Calculated properties

1. β-gallia, point defect Y_{Ga}, oct. Ga site, charge state 0: GGA-PBEsol d(Y–O) for the 3 closest O atoms 2.14 Å, k_stretch(Y–O) for the 3 nearest O atoms 8.7 eV/Å², Y–O distance (4th nearest O atom) 2.25 Å, bond-stretching force constant k between Y and its 4th closest O atom 4.7 eV/Å², Y–O distance (5th to 6th nearest O atoms) 2.28 Å, k_stretch(Y–O) for the 5th–6th nearest O 3.7 eV/Å²